Calculated properties

Compound; Space group; Case; Method; Remark; Result
wurtzite AlN; P63mc; Hf on Al's site next to Y on Al's site, in its lowest form at each charge; HSE06; not checked against measurements; "formation energy change ΔE_form at the VBM for defect charge +1 and a -1.5% hydrostatic change in cell volume 406 meV; formation energy change ΔE_form at the VBM for defect charge +1 and a +1.5% hydrostatic change in cell volume -394 meV; formation energy at -2% (001) biaxial strain relative to the unstrained crystal, charge state +1, Fermi level at the valence band maximum 825 meV; formation energy at +2% (001) biaxial strain relative to the unstrained crystal, charge state +1, Fermi level at the valence band maximum -839 meV; ΔE_form (-1% strain, uniaxial stress ∥ [100], q = +1, EF at VBM, most stable orientation) 139 meV; ΔE_form (+1% strain, uniaxial stress ∥ [100], q = +1, EF at VBM, most stable orientation) -153 meV"
monoclinic HfO2; P2_1/c, No. 14; (N_i–Nb_Hf) defect complex, in its lowest form at each charge; HSE06; "the pair may not be bound; the supercell may bias an open shell's anisotropy; not checked against measurements"; "formation energy change ΔE_form at the VBM for defect charge +3 and a -1.5% hydrostatic change in cell volume 14 meV; formation energy change ΔE_form at the VBM for defect charge +3 and a +1.5% hydrostatic change in cell volume -61 meV; formation energy at -2% (001) biaxial strain relative to the unstrained crystal, charge state +3, Fermi level at the valence band maximum -80 meV; formation energy at +2% (001) biaxial strain relative to the unstrained crystal, charge state +3, Fermi level at the valence band maximum -88 meV; ΔE^f (q = +3, EF = Ev, σ ∥ [100], ε = -1%) -70 meV; ΔE^f (q = +3, EF = Ev, σ ∥ [100], ε = +1%) 62 meV"